Computed values

| compound | symmetry | system | method | remark | result |
|---|---|---|---|---|---|
| TiSnS2Se2 | P3m1 | -3% biaxial strain in the (0001) plane | PBE0 | doubtful: the step to a band edge, which was taken from another method's bands, may not hold here | calculated direct band gap 1.387 eV |
| TiCoNi2Si8 | Cmmm | - | PET-OMat-S (machine-learned potential) | - | shear modulus (VRH average) 47.65 GPa; aggregate Young's modulus Y (VRH) 127.6 GPa |
| Ge3NiPd3Pt2 | Pm, No. 6 | - | r²SCAN | - | shortest Ge–neighbor distance in the first coordination shell 2.370 Å; d_max from Ge to its first coordination shell 2.874 Å |
| CHf2N6Zr5 | Cm, No. 8 | - | PET-OMat-S (machine-learned potential) | without LO-TO splitting | ω_max(Γ) 589 cm⁻¹ |